crystal & symmetry & experiment & method & result \\
\hline
Ba1 Ge2 Nb2 O2 Sr1 Zr2 & P4/nmm & - & r2SCAN & density 6.71 g/cm³; energy above competing phases 105 meV/atom; cohesive energy 5.69 eV/atom; states at Fermi level 0.53 per eV per atom \\
Ba8 Hf3 O24 Ta4 & I4/mmm & - & r2SCAN & density 8.01 g/cm³; energy above competing phases 30 meV/atom; cohesive energy 6.89 eV/atom \\
KGa2W6N9 & P-6 & - & r2SCAN & density 10.66 g/cm³; cohesive energy 5.86 eV/atom; states at Fermi level 0.167 per eV per atom \\
Ca1 Hf2 S6 Sn1 & Pmc21 & - & r2SCAN+rVV10 & density 5.09 g/cm³; energy above competing phases 40 meV/atom; cohesive energy 5.40 eV/atom \\
In2Hf4N3 & P-3m1 & - & r2SCAN & density 11.88 g/cm³; energy above competing phases 62 meV/atom; cohesive energy 6.27 eV/atom; states at Fermi level 0.35 per eV per atom \\
Cd3 Hg2 S5 & I-4m2 & - & r2SCAN+rVV10 & density 5.91 g/cm³; cohesive energy 2.63 eV/atom \\
Y5SnTe4 & I4/m & - & r2SCAN+rVV10 & density 6.10 g/cm³; energy above competing phases 4 meV/atom; cohesive energy 5.00 eV/atom; states at Fermi level 0.44 per eV per atom \\
Ni1 Pt1 & I41/amd & - & r2SCAN & density 16.03 g/cm³; energy above competing phases 39 meV/atom; cohesive energy 5.24 eV/atom; states at Fermi level 1.05 per eV per atom \\
Rb4Nb9O16 & Fmm2 & - & r2SCAN & density 5.83 g/cm³; energy above competing phases 31 meV/atom; cohesive energy 6.14 eV/atom; states at Fermi level 0.18 per eV per atom \\
Cd1 Cs1 Te3 Tm1 & Cmcm & density = 6.036 g/cm³ (orthorhombic, calculated from X-ray cell) & r2SCAN+rVV10 & density 6.08 g/cm³; energy above competing phases -17 meV/atom \\
In4 Mg2 Te5 & P-6m2 & - & r2SCAN+rVV10 & density 5.48 g/cm³; cohesive energy 2.98 eV/atom; states at Fermi level 0.059 per eV per atom \\
YAsO4 & P21/c & YAsO4 (chernovite, I41/amd): density = 4.866 g/cm³ (single crystal, calculated from X-ray cell) & r2SCAN & density 5.10 g/cm³; energy above competing phases 54 meV/atom; cohesive energy 5.59 eV/atom \\
Cu2 Mg1 S1 Si1 Te3 & Cm & - & r2SCAN+rVV10 & density 4.97 g/cm³; energy above competing phases 88 meV/atom; cohesive energy 3.59 eV/atom \\
Mo2 Se1 Te3 & P-6m2 & - & r2SCAN+rVV10 & density 7.44 g/cm³; energy above competing phases 23 meV/atom; cohesive energy 4.10 eV/atom \\
Cu2 Hf1 I6 & P21/c & - & r2SCAN+rVV10 & density 5.52 g/cm³; energy above competing phases 40 meV/atom; cohesive energy 3.24 eV/atom \\
monazite TbPO4 & - & - & r2SCAN+rVV10 & density 6.23 g/cm³; energy above competing phases 21 meV/atom \\
Li6SrCa3P2N8 & P-3m1 & - & r2SCAN & density 3.13 g/cm³; energy above competing phases 33 meV/atom; cohesive energy 4.10 eV/atom \\
As1 Br2 La8 Sb1 Sc8 Se20 & P1 & - & r2SCAN & density 5.35 g/cm³; energy above competing phases 49 meV/atom; cohesive energy 5.13 eV/atom \\
B2TeO6 & P21/c & - & r2SCAN+D4 & density 4.25 g/cm³; energy above competing phases 24 meV/atom \\
In1 Mg1 O5 P1 & Pnma & - & r2SCAN+rVV10 & density 4.39 g/cm³; energy above competing phases 25 meV/atom; cohesive energy 5.30 eV/atom \\
Co15 Ga17 & I4/mmm & - & r2SCAN & density 9.00 g/cm³; cohesive energy 3.86 eV/atom; states at Fermi level 0.248 per eV per atom \\
Co4 N9 Sr10 & P4/n & - & r2SCAN & density 4.42 g/cm³; energy above competing phases 61 meV/atom; cohesive energy 4.10 eV/atom \\
Hg3WO5 & P3 & - & r2SCAN & density 9.41 g/cm³; cohesive energy 3.79 eV/atom \\
Ba1 Bi4 K1 Pt1 Rh3 & P-1 & - & r2SCAN+rVV10 & density 10.22 g/cm³; energy above competing phases 62 meV/atom; cohesive energy 4.08 eV/atom; states at Fermi level 0.55 per eV per atom \\